Simulation summary

| Compound | Space group | System | Theory | Remark | Substitution energy [eV] |
|---|---|---|---|---|---|
| chalcopyrite ZnSnAs2 | I-42d | Cd substituting for Zn, 1 in 8 | AM05 | doubtful: it includes the strain energy of another functional's geometry | 0.12 |
| Cu2Sb-type manganese aluminum germanide | - | In at the Al position, 1 in 8 | MACE-MPA-0 (machine-learned potential) | - | 1.08 |
| NbO (niobium monoxide) | #221 | In at the Nb position, 1 in 12 | r2SCAN | - | 2.83 |
| SrPuO$_4$ | #166 | Ta at the Pu position, 1 in 4 | PBEsol | - | 1.22 |
| CuBC$_4$N$_4$ (copper(I) tetracyanoborate) | #215 | Cl at the C position, 1 in 16 | HSE06 | - | 3.07 |
| Ta$_2$Co | #140 | Mo at the Co position, 1 in 8 | PBEsol | - | 2.20 |
| K$_2$NaInAs$_2$ | #15 | Ge at the As position, 1 in 8 | r2SCAN+D3(BJ) | doubtful: it includes the strain energy of another functional's geometry | 1.77 |
| TaPtSe$_2$Te$_2$ | #164 | P at the Se position, 1 in 8 | MACE-MPA-0 (machine-learned potential) | doubtful: it includes the strain energy of another functional's geometry | 0.52 |
| Zr$_5$Ga$_4$ | #193 | Pb at the Ga position (8-fold site), 1 in 16 | LDA | doubtful: it includes the strain energy of another functional's geometry | 1.47 |
| Ru$_2$B$_3$ | #194 | Fe at the Ru position, 1 in 16 | BEEF-vdW | - | 0.53 |
| Mg$_2$SiO$_4$ (magnesium orthosilicate) | #227 | Ir at the Mg position, 1 in 8 | r2SCAN+rVV10 | doubtful: it includes the strain energy of another functional's geometry | 7.73 |
| Sn3GeSi6 | Cm | P substituting for Si (site 3 of 6), 1 in 18 | HSE06 | - | 0.54 |
| orthorhombic lanthanum tantalate | - | Br at the O position (site 3 of 4), 1 in 16 | MACE-MPA-0+D3(BJ) (machine-learned potential) | - | 4.67 |
| Si2GeSn | P-3m1 | P substituting for Ge, 1 in 8 | PET-OMat-S (machine-learned potential) | - | 0.33 |
| Zr$_2$Ni$_3$CuGa$_2$ | #156 | Pb at the Ga position (next to 3 Cu and 3 Ni), 1 in 8 | r2SCAN | - | 1.45 |
| Au | Fm-3m | Hf substituting for Au, 1 in 27 | optPBE-vdW | doubtful | -1.56 |
| Cr3Si-type V$_3$Ge | - | Re at the vanadium position, 1 in 24 | r2SCAN | - | -0.37 |
| Ag2ZnGeTe4 | I-42m | I substituting for Te, 1 in 16 | PET-MAD-S 1.6 (machine-learned potential) | - | 0.06 |
| SrMn2Sb2 | P-3m1 | Ge substituting for Sb, 1 in 12 | r2SCAN | - | 0.98 |
| BaBi2Al2O7 | R32 | Ge substituting for Bi, 1 in 8 | r2SCAN | - | -0.24 |
| In$_4$AlP$_3$As$_2$ | #8 | Se at the As position, 1 in 6 | HSE06 | doubtful: it includes the strain energy of another functional's geometry | 0.63 |
| Mg$_5$RhAg | #123 | Pd at the Rh position, 1 in 4 | HSE06 | - | -0.22 |
| SrCa$_2$Ga$_2$ | #139 | Ta at the Sr position, 1 in 5 | SOGGA | doubtful: it includes the strain energy of another functional's geometry | 3.40 |
| Mg$_2$CdZnSe$_4$ | #121 | I at the Se position, 1 in 16 | MACE-MPA-0 (machine-learned potential) | - | 0.88 |
| tetragonal Cu₂HgSnTe₄ | I4̄2m | Se_Hg defect, 1 in 4 | MACE-MPA-0+D3(BJ) (machine-learned potential) | - | 1.26 |
| ScAg$_5$ | #123 | Zn at the Ag position (next to 9 Ag and 1 Sc), 1 in 20 | r2SCAN+SOC | doubtful: it includes the strain energy of another functional's geometry | -0.07 |
| B2 VRu | #221 | Ni at the vanadium position, 1 in 16 | HSE06 | - | -1.07 |
| Ga$_4$Al$_4$P$_7$As | #8 | C at the P position (site 6 of 7), 1 in 21 | r2SCAN+SOC | doubtful: it includes the strain energy of another functional's geometry | 2.54 |
| YNiIn$_2$ | #63 | Zn at the Ni position, 1 in 8 | TM | doubtful: it includes the strain energy of another functional's geometry | 0.41 |
| W$_2$B (ditungsten boride) | #140 | Ir at the W position, 1 in 16 | PBEsol | - | 0.30 |
| Ba$_2$MgBi$_2$ | #15 | Au at the Mg position, 1 in 6 | PBEsol | - | 0.61 |
| Mg$_2$NiBr$_6$ | #12 | S at the Br position (next to 2 Mg and 1 Ni), 1 in 18 | HSE06 | doubtful: it includes the strain energy of another functional's geometry | 2.31 |